DFT results

Si dangling bond with two Si and one O back bonds near the Si(001)/HfSiO<sub>4</sub> interface, 0.6 Å into the Si from interface 2, the lower (001) face of Si against HfSiO4, total charge 0, reaction: Si-H → bare Si + H in a nearby bond
functional: RPBE
remark: one path at one site in one model; the products have a lower arrangement; the same calculation in HSE06 missed its lab check
activation energy for the reverse reaction, E<sub>a</sub>,r: 0.46 eV
reaction energy, ΔE: 2.08 eV

reaction Ru(dmbd)(CO)3* → Ru(CH3C(CH2)C(CH2)CH2)(CO)3* + H* on Ru/Si-terminated CsCl-type RuSi(110), dmbd: 2,3-dimethylbutadiene
functional: harmonic transition-state theory on RPBE//rev-vdW-DF2
log10 of the site-normalized backward rate constant in s⁻¹ at unit coverages, 300 °C: 7.1
reactive sticking coefficient at 300 °C (log10): -19.4

GaEt3 adsorbed on 4H-SiC(0001), with one OH on each top Si atom, associative (non-dissociative) adsorption at 1.02 nm⁻²
functional: r2SCAN+rVV10
remark: an idealized termination
slab deformation energy: 0.03 eV
molecular deformation energy on adsorption: 0.05 eV
adsorbate-slab interaction energy, excluding deformation energies: -0.80 eV
nonlocal dispersion component of E<sub>ads</sub>: -0.50 eV

the aqueous cleavage of the Si-As bond of Si(OH)3-AsH2 (a cluster model of arsenic-doped silicon) by water, 3 further explicit waters, in pure water, an alternative to the lowest path found, associative path
functional: LC-ωPBE-D3(BJ)/SMD//B3LYP-D4
remark: this method missed its lab check
Gibbs free energy barrier at 25 °C (largest rise from the reactants or any preceding minimum): 79.6 kJ mol⁻¹

aqueous cleavage of the Si-N bond of SiCl(OH)2-NHSiH3 (a cluster model of nitride with leftover Cl) by H3PO4, explicit solvation by 3 further H2O, 1 mol dm⁻³ etchant, by an associative mechanism
functional: LC-ωPBE-D3(BJ)/SMD//B3LYP-D4
remark: this method missed its lab check
Gibbs free energy of the product complex relative to the separated reactants at 25 °C: -32.2 kJ mol⁻¹

m-zirconia, V<sub>O</sub>–V<sub>Zr</sub> pair, charge -2, on the O site with 3 Zr at 2.05 to 2.16 Å, atom: Zr with 7 O at 1.94 to 2.36 Å, 3.9 Å from the defect
functional: PBEsol ΔSCF on r2SCAN geometries
remark: such values missed their lab check, which had only other elements
Zr 3d core-level shift relative to the perfect crystal: -0.68 eV

second intermediate in the aqueous cleavage of the Ge-O bond of Ge(OGeH3)(OH)2-OGeH3 (a cluster model of GeO2) by water, 3 further explicit waters, in pure water, associative path; at this point: adduct
functional: B3LYP-D4/C-PCM
distance between the central Ge and the leaving O: 1.837 Å

amorphous In-Ga-Zn oxide (In:Ga:Zn = 10:1:1), In atom (bonded to 5 O; to 6 O without the defect; 2.36 Å from the defect) at an O vacancy holding one H (charge +1; as H on metal; the missing O was bonded to 3 In; nearest metals In at 2.1 Å, In at 2.3 Å, In at 2.4 Å, In at 2.9 Å and Zn at 3.2 Å)
functional: DFT-r2SCAN
remark: not checked against measurements; a learned potential made the glass; without the cell's charged background, about 0.2 eV higher per unit of positive charge; with the core hole its sign may differ
initial-state chemical shift of the In 1s binding energy from its mean in the defect-free film: 0.36 eV
change in the atom's initial-state In 1s binding energy on introducing the defect: 0.54 eV